Calculated properties

Crystal  Symmetry  Method  N(E) within ~0.4 eV of E<sub>F</sub> [states/eV per atom]
orthorhombic Ge<sub>2</sub>La<sub>5</sub>Sn  Fmmm  DFT (LDA)  1.216